First-principles data

According to TASK, interstitial O near SiO$_2$ on the (0001) and (000-1) faces of 4H-SiC (0.6 Å into the amorphous SiO2 from interface 2, the C face, (000-1), of 4H-SiC against SiO2, bonded to 2 Si at charge 0, bonded to 2 Si at charge -2) (remark: one site in one model; includes a wider rearrangement of the stack; its rebonding leaves an atom further out short of a bond; the defect moves or rebonds away from this site; not converged with the cell's size; the same calculation in HSE06 missed its lab check) has a (0/-2) charge transition level above the VBM of 4H-SiC of 2.31 eV.